DFT results

Q: What does r2SCAN, from the optical spectrum give for bismuth monotelluride (R-3m) (wavelength: 633, thickness: 10)?
A: The plasma energy of the free electrons is 1.04 eV.

Q: What does r2SCAN, from the optical spectrum give for WRu2Ir (Cmcm) (wavelength: 633, thickness: 10)?
A: The plasma energy of the free electrons is 4.87 eV.